Calculated properties

With r2SCAN on PBEsol geometries, we obtain for structurally amorphous PtAl (prepared by the melt-quenching technique) (remark: a learned potential made the glass) an electronic density of states at the Fermi energy of 0.28 states/(eV atom) and an energy above the P213 crystal of 0.224 eV/atom. With optB88-vdW on rev-vdW-DF2 geometries, we obtain for an ordered monolayer of the sulfonic acid C18H38O3S (R-SO3H → RSO3* + H*, R = octadecyl, H* on a surface anion) on Al₂O₃(0001) (α phase, clean surface) (molecules packed at 3.41 per nm², 2 to a cell) (remark: not checked against measurements) a monolayer formation energy per molecule from the uncoated substrate and the vapor (negative values favorable) of -5.15 eV. With r2SCAN on HSE06 geometries, we obtain for a complex of B replacing Si and C replacing N in β-silicon nitride (charge +1, spin 1/2, on the N site with 3 Si at a mean 1.73 Å, about C1 symmetry, nucleus: Si with 4 N at 1.71 to 1.91 Å, 2.81 Å from the atom with the most spin) a Voronoi spin population of the atom of 0.022 electrons. Calculations on a freestanding (100)-oriented Hf₀.₅Zr₀.₅O₂ thin film 4 cation layers thick, cut from the ferroelectric orthorhombic Pca2_1 phase (c-axis polarization, alternating hafnium and zirconium planes, uncovered surfaces) with PBEsol on r2SCAN+rVV10 geometries (remark: not checked against measurements; it may have no barrier to the lower form; only metastable) yield a surface formation energy (mean of both faces) of 1.51 J m-2, an excess energy over the monoclinic bulk crystal (space group P21/c) of 655.1 meV per cation and a difference in vacuum energy level, positively poled face minus negatively poled face of -0.05 eV. With HSE06, we obtain for Y on Pb's site in PbZrO3 (space group Pbam) (on the 4h site with 8 O neighbours at a mean 2.73 Å) (remark: this method missed its lab check) a lowest charge state that is stable of -1 e. Calculations on the gas-phase reaction CH3CHNH → CH3CHN + H with a collision-limit estimate on ωB97M(2)//PBE0-D3(BJ) with Lindemann falloff (remark: not checked against measurements) yield an upper bound on the rate constant as log10(k/s⁻¹), 300 °C, 100 Pa N₂ of -17.5. With HSE06 ΔSCF on r2SCAN+rVV10 geometries, we obtain for a surface Al atom (bonded to 3 N, and to C of the adsorbate; 0.1 Å below the adsorbate-free surface's top heavy atom) beside intact adsorbed MgCp2 on clean AlN(101̄0) slab (θ = 1.08 nm⁻²) (remark: its lab check passed, but had no case like this; partly dissociated, with a bond stretched by over 18%) an Al 2p3/2 BE shift from the substrate signal of 0.87 eV. Calculations on gaseous AlFCl⁺ (singlet, cation of: chlorofluoroaluminium) with ωB97X-D3(BJ) yield a vibrational zero-point energy of 0.120 eV. With LDA, we obtain for yttrium-doped HfO₂ in the polar Pca2_1 phase, Y on 6.25% of cation sites with compensating V_O on 1.56% of O sites ((001) film, +2% biaxial strain, one Hf₃₀Y₂O₆₃ SQS) (remark: not checked against measurements) a lattice parameter a of 5.298 Å, a b of 5.092 Å and a c of 4.961 Å. Calculations on the Sn interstitial in diamond cubic silicon (space group Fd3̄m) (at the lowest point of the migration energy curve) with HSE06 (remark: the same calculation in r2SCAN missed its lab check) yield a relaxation volume at charge +2, Fermi level at the top of the valence band of 23.7 Å3 and a relaxation volume in charge state +2 with the Fermi level at the conduction band minimum of 18.0 Å3. With HSE06 on r2SCAN+rVV10 geometries, we obtain for non-polar orthorhombic (Pbcn) HfO2 with Zr on 25% of the cation sites, with the dopants filling adjacent cation planes in turn, normal to the polar phase's b axis (σ = 0, Hf₂₄Zr₈O₆₄ supercell) (remark: not checked against measurements) a relative energy with respect to the ferroelectric Pca2_1 phase of 7.5 meV per formula unit. With ωB97X-D3(BJ), we obtain for gaseous CuCl(CO) (name: carbonylchlorocopper) a Cu–Cl distance of 2.085 Å, a Cu–C distance of 1.825 Å and an angle C-Cu-Cl of 180 deg. Calculations on the gas-phase ion-pair formation e⁻ + Ta(NEt)I3 → TaI3⁻ + NEt⁺ (rearranged) + e⁻ with r2SCAN-D4//ωB97X-D3(BJ) (remark: not checked against measurements; the double hybrid and the other functionals disagree) yield a thermodynamic threshold energy at 0 K of 11.12 eV. With r2SCAN+rVV10, we obtain for a pseudomorphic Al overlayer on Rh(111) (3 monolayers) (remark: the slab's magnetism may be an artefact) a work function Φ of 4.05 eV, a minimum first-layer–substrate Rh distance of 2.51 Å and an absolute Hirshfeld spin moment per atom of the top layer of 0.00 μB. With rev-vdW-DF2, we obtain for a 4-layer stack of InSe in AbbA BccB AbbA BccB stacking (stacking order: bottom → top, anions: uppercase) (remark: not checked against measurements) a calculated energy band gap of 0.59 eV. Calculations on the reaction Ir(Me-amd)(CO)* → Ir(Me-amd)* + CO* on Si-terminated IrSi(011) (axes b < a < c) (Me-amd: N,N'-dimethylacetamidinate) with harmonic transition-state theory on r2SCAN+rVV10//rev-vdW-DF2 (remark: the same calculation in rev-vdW-DF2 missed its lab check on barriers) yield a log10(kf/s⁻¹) at 200 °C of -2.7, a log10(kf/s⁻¹) at 300 °C of 0.0, a log10(kf/s⁻¹) at 400 °C of 1.9 and a base-10 logarithm of the per-site reverse rate constant in s⁻¹ at 300 °C and unit coverages of 6.3. Calculations on an O atom (of a hydroxyl; neighbours Zn at 2.02 Å (which has 4 O), In at 2.25 Å (5 O), In at 2.40 Å (5 O); H at 0.992 Å; 0.99 Å from the defect) at interstitial H (charge +1; as a hydroxyl; nearest metals Zn at 2.5 Å, In at 2.6 Å, Ga at 2.6 Å, In at 2.7 Å and In at 3.0 Å) in amorphous In-Ga-Zn oxide (In:Ga:Zn = 4:1:1) with HSE06 on r2SCAN geometries (remark: such values missed their lab check; a learned potential made the glass) yield a NQCC C_Q for ¹⁷O of -4.37 MHz and an asymmetry parameter η of the electric field gradient tensor of 0.24. With r2SCAN+rVV10//rev-vdW-DF2, we obtain for the surface reaction cyclo[C(CH₂CH₃)(SiH₂)CHCHCHCH](ads) → EtCp(ads) + SiH₂(ads) on CoSi₂(111) with Si termination (remark: the same calculation in rev-vdW-DF2 missed its lab check) an activation energy from the adsorbed reactant of 0.46 eV. Calculations on an O atom (bonded to 2 Ga and 1 Zn; to 3 Ga and 1 Zn without the defect; 3.39 Å from the defect) at an O vacancy (charge +2; the missing O was bonded to 2 Ga and 1 Zn; nearest metals Ga at 1.8 Å, Zn at 2.0 Å, Ga at 2.1 Å, Ga at 3.3 Å and Ga at 3.7 Å) in amorphous InGaZnO4 of low density (5.53 g/cm³) with r2SCAN (remark: such values missed their lab check; a learned potential made the glass) yield a NQCC C_Q for ¹⁷O of 5.18 MHz and an asymmetry parameter η of the electric field gradient tensor of 0.23. Calculations on the reaction O-HfI3* + H2O → O-HfI2(OH)* + HI (co-reactant's ligand exchange; following O-H* + HfI4 → O-HfI3* + HI; the grafted Hf is bonded to two O and one OH of the surface) on monoclinic HfO₂(1̄11) with hydroxyl coverages of 2.3 OH/nm² (terminal) and 2.3 OH/nm² (bridging) (lateral cell area of 1.31 nm²) with HSE06-D3(BJ)//r2SCAN+rVV10 (remark: r2SCAN+rVV10 missed its lab check on barriers; the barrier may be largely the molecule's release from another site) yield an Ea (relative to the adsorbed state) of 1.44 eV, an ETS − E(separated reactants) of -0.23 eV, a reverse barrier relative to an intermediate state of 0.28 eV and a ΔE‡_overall, largest rise from any state to a subsequent one, desorption step included of 2.06 eV. Calculations on mode I cleavage on (010) in nickel monosilicide (NiSi) (space group Pnma) (MnP-type cell with c > a > b, cleaved at a 1.67 Å layer spacing, leaving Ni and Si atoms topmost on each of the two surfaces) with r2SCAN yield a normal traction Tn at rigid opening δ = 0.15 Å of 16.1 GPa, a normal traction Tn at rigid opening δ = 0.3 Å of 26.0 GPa, a normal traction Tn at rigid opening δ = 0.45 Å of 30.6 GPa, a normal traction Tn at rigid opening δ = 0.6 Å of 31.9 GPa, a normal traction Tn at rigid opening δ = 0.8 Å of 29.1 GPa and a normal traction Tn at rigid opening δ = 1.05 Å of 23.5 GPa. With RPBE, we obtain for Co replacing Si in zirconium disilicide (ZrSi₂) (space group Cmcm) (Wyckoff 4c site of Si, shortest interatomic distance 2.60 Å (to Si)) (remark: not checked against measurements; it's magnetic in only some functionals) a defect formation energy relative to the lowest-energy Co site at the Zr-rich limit where a native defect becomes spontaneous of 0.04 eV, a defect formation energy relative to the lowest-energy Co site at the Si-rich limit where a native defect becomes spontaneous of 1.82 eV and a formation energy relative to the most stable Co site, at the midpoint of the chemical potential range of 0.04 eV. Calculations on a suspended (110)-oriented film, 1.17 nm in thickness, of gold (Au) (space group Fm3̄m) (8-layer slab at 300 K, current in the [11̄0] direction) with PBEsol + non-self-consistent spin-orbit coupling on rescaled r2SCAN geometries (remark: not checked against measurements) yield a ballistic conductance per width G/W at -0.2 eV relative to the Fermi level of 14.3 G₀/nm, a ballistic conductance per width G/W at -0.1 eV relative to the Fermi level of 14.2 G₀/nm, a ballistic conductance per width G/W at +0.1 eV relative to the Fermi level of 14.2 G₀/nm and a ballistic conductance per width G/W at +0.2 eV relative to the Fermi level of 14.6 G₀/nm. With a collision-limit estimate on CCSD(T)//PBE0-D3(BJ), we obtain for the gas-phase reaction ZrFCl3 → ZrCl3 + F (remark: not checked against measurements) an upper-bound log10 k(p→∞) at 200 °C, with k in s⁻¹ of -52.3, an upper-bound log10 k(p→∞) at 300 °C, with k in s⁻¹ of -40.2 and an upper-bound log10 k(p→∞) at 400 °C, with k in s⁻¹ of -31.8. With ωB97X-D3(BJ), we obtain for the gas-phase ligand exchange ZnCl2 + SiH3N(CH3)2 → Zn(N(CH3)2)Cl + SiH3Cl a reacting Zn-Cl bond length in reactant 1 of 2.08 Å, a Mayer bond order of the reacting Zn-Cl bond in the first reactant of 1.10, a Zn partial charge in the first reactant (Hirshfeld scheme) of 0.56 e, an internuclear distance of the reacting Si–N bond in the second reactant of 1.72 Å, a Mayer bond order of the reacting Si-N bond in the second reactant of 1.11 and a Hirshfeld charge at the Si center of the second reactant of 0.34 e. With rev-vdW-DF2, we obtain for the NiAl(110) slab with one Zr atom substituted at the Ni site 0.2 Å below its Al/Ni-terminated surface (remark: this method missed its lab check on pure metals) a formation energy of substitutional Zr on the Ni site, referenced to solid Zr and ferromagnetic solid Ni of 1.05 eV and a segregation energy relative to the equivalent site 4.2 Å below the surface (negative if this site is favored) of -1.44 eV. With PW6B95-D3(BJ)//ωB97X-D3(BJ) (ωB97X-V for some structures), we obtain for the gas-phase oxidative addition MoCp(CO)(NO) + SiH4 → MoH(SiH3)Cp(CO)(NO) (remark: the same calculation in ωB97M-V missed its lab check on transition metals' reaction enthalpies; the bond is only partly broken in the product) a ΔH of reaction at 298 K of -143.4 kJ mol⁻¹. Calculations on gaseous WO2Me2⁺ (doublet, cation of: dimethyldioxotungsten) with ωB97X-D3(BJ) yield a vibrational zero-point energy of 2.039 eV. With PBEsol on HSE06 geometries, we obtain for a complex of N at a substitutional site and the H interstitial in diamond (carbon) (charge +1, spin 1/2, about C3v symmetry, nucleus: H with 1 N at 1.07 Å and 1 C at 1.20 Å, part of the defect, 1.2 Å from the atom with the most spin) an isotropic ¹H HFCC a_iso of 19.1 MHz, a ¹H anisotropic hyperfine constant b (A∥ = a + 2b) of 62.2 MHz and a Voronoi spin population of the atom of 0.126 electrons. With scalar-relativistic ωB97M-V, we obtain for a system of two uncharged Cu atoms in free space (lowest-energy electronic solution found, vs. two non-interacting atoms) (remark: not checked against measurements) an interaction potential at an internuclear distance of 1.2 Å of 33.42 eV, an interaction potential at an internuclear distance of 1.3 Å of 20.14 eV, an interaction potential at an internuclear distance of 1.4 Å of 11.69 eV, an interaction potential at an internuclear distance of 1.5 Å of 6.367 eV, an interaction potential at an internuclear distance of 1.6 Å of 3.002 eV and an interaction potential at an internuclear distance of 1.8 Å of -0.448 eV. Calculations on SrNi₅P₃ (space group Cmcm) (after r2SCAN structural relaxation, unit cell with a < c < b) with HSE06 yield a ρλ along the a axis at constant λ of 16.1 ×10⁻¹⁶ Ω m², a product of bulk resistivity and electron mean free path for current along b, with constant mean free path of 34.7 ×10⁻¹⁶ Ω m², a product of bulk resistivity and electron mean free path for current along c, with constant mean free path of 23.7 ×10⁻¹⁶ Ω m² and a product of bulk resistivity and electron mean free path ρ0λ (constant λ, conductivity averaged over directions) of 22.5 ×10⁻¹⁶ Ω m². Calculations on the elementary step SiH(CH₃)₃* → Si(CH₃)₃* + H* on F-covered Ir(111) with 11.6 preadsorbed F atoms per nm² (lateral cell area: 1.03 nm²) with RPBE//rev-vdW-DF2 (remark: any barrier to entering the layer is left out) yield a transition-state level on the energy profile, with the gas-phase reactant as zero of 0.02 eV.